DFT results

r²SCAN gives Cr3Co5 (space group Cmmm) a Cr 3d PDOS at E_F (states/eV/Cr atom) of 0.44 and a Co 3d PDOS at E_F (states/eV/Co atom) of 0.60. r²SCAN predicts that Sc4NiB14 (space group P4/mnc) has a Sc 3d PDOS at E_F (states/eV/Sc atom) of 0.26, a Ni 3d PDOS at E_F (states/eV/Ni atom) of 0.31 and a B 2p PDOS at E_F (states/eV/B atom) of 0.074. r²SCAN gives Zr3Rh2IrGa3 (space group P-62m) a Zr 4d PDOS at E_F (states/eV/Zr atom) of 0.61, a Rh 4d PDOS at E_F (states/eV/Rh atom) of 0.34, an Ir 5d PDOS at E_F (states/eV/Ir atom) of 0.58, a Ga 4s PDOS at E_F (states/eV/Ga atom) of 0.018 and a Ga 4p PDOS at E_F (states/eV/Ga atom) of 0.42. r²SCAN predicts that SrAg10Zn2 (space group Fmmm) has a Sr 4d PDOS at E_F (states/eV/Sr atom) of 0.53, an Ag 4d PDOS at E_F (states/eV/Ag atom) of 0.035 and a Zn 3d PDOS at E_F (states/eV/Zn atom) of 0.007. r2SCAN+rVV10 gives K2CePaSe4 (space group P2/m) a Ce 5d PDOS at E_F (states/eV/Ce atom) of 0.32, a Ce 4f PDOS at E_F (states/eV/Ce atom) of 0.51, a Pa 6d PDOS at E_F (states/eV/Pa atom) of 0.71, a Pa 5f PDOS at E_F (states/eV/Pa atom) of 1.06 and a Se 4p PDOS at E_F (states/eV/Se atom) of 0.035. r²SCAN gives ScPdSi (space group Pnma) a Sc 3d PDOS at E_F (states/eV/Sc atom) of 0.66, a Pd 4d PDOS at E_F (states/eV/Pd atom) of 0.28 and a Si 3p PDOS at E_F (states/eV/Si atom) of 0.44. r²SCAN gives MnRu3 (space group Imm2) a Mn 3d PDOS at E_F (states/eV/Mn atom) of 0.50 and a Ru 4d PDOS at E_F (states/eV/Ru atom) of 0.77. r2SCAN+U+rVV10 gives Cu2HgI5 (space group P1) a Cu 3d PDOS at E_F (states/eV/Cu atom) of 0.23, a Hg 5d PDOS at E_F (states/eV/Hg atom) of 0.011 and an I 5p PDOS at E_F (states/eV/I atom) of 0.31. r²SCAN gives FeCo6Ga5 (space group Cmmm) a Fe 3d PDOS at E_F (states/eV/Fe atom) of 0.21, a Co 3d PDOS at E_F (states/eV/Co atom) of 0.41, a Ga 4s PDOS at E_F (states/eV/Ga atom) of 0.016 and a Ga 4p PDOS at E_F (states/eV/Ga atom) of 0.13. r²SCAN gives Y3Mg3PtSi2 (space group P-62m) an Y 4d PDOS at E_F (states/eV/Y atom) of 0.49, a Pt 5d PDOS at E_F (states/eV/Pt atom) of 0.095 and a Si 3p PDOS at E_F (states/eV/Si atom) of 0.18. r²SCAN predicts that Sr20Ta8O39 (space group P1) has a Sr 4d PDOS at E_F (states/eV/Sr atom) of 0.023, a Ta 5d PDOS at E_F (states/eV/Ta atom) of 0.43 and an O 2p PDOS at E_F (states/eV/O atom) of 0.013. r²SCAN gives NiSi3P3 (space group P21) a Ni 3d PDOS at E_F (states/eV/Ni atom) of 0.57, a Si 3p PDOS at E_F (states/eV/Si atom) of 0.20 and a P 3p PDOS at E_F (states/eV/P atom) of 0.16. r²SCAN predicts that Ag2AuIn (space group I-4m2) has an Ag 4d PDOS at E_F (states/eV/Ag atom) of 0.047, an Au 5d PDOS at E_F (states/eV/Au atom) of 0.075, an In 5s PDOS at E_F (states/eV/In atom) of 0.13 and an In 5p PDOS at E_F (states/eV/In atom) of 0.46. r²SCAN gives Mg4NiZn (space group I4/mcm) a Ni 3d PDOS at E_F (states/eV/Ni atom) of 0.40 and a Zn 3d PDOS at E_F (states/eV/Zn atom) of 0.006. r²SCAN gives C15 CaAl2 (space group Fd-3m) a Ca 3d PDOS at E_F (states/eV/Ca atom) of 0.37 and an Al 3p PDOS at E_F (states/eV/Al atom) of 0.32. r²SCAN gives Sc6Se2S (space group P21/c) a Sc 3d PDOS at E_F (states/eV/Sc atom) of 0.91, a Se 4p PDOS at E_F (states/eV/Se atom) of 0.042 and a S 3p PDOS at E_F (states/eV/S atom) of 0.053.